Crystal & Symmetry & Functional & Remark & Result & measured \\
\hline
BeO & I4/m & RPA@r²SCAN & - & formation energy per atom -2.96 eV per atom & BeO (P63mc): formation enthalpy -610 kJ/mol (298 K) \\
Ir$_{2}$PtNi & Pmmm & hybrid DFT (HSE06) & doubtful: the average over energy may be far from the value at the Fermi level itself, and can even change the other way & electronic density of states near the Fermi level (within about 0.2 eV) 0.581 states/eV per atom & - \\
Ti$_{2}$AgH$_{2}$ & I4/mmm & hybrid DFT (HSE06) & - & formation energy per atom -0.24 eV per atom & - \\
B$_{5}$N$_{3}$As$_{2}$ & Imm2 & mBEEF & - & mean atomic volume 8.6 A^3/atom & - \\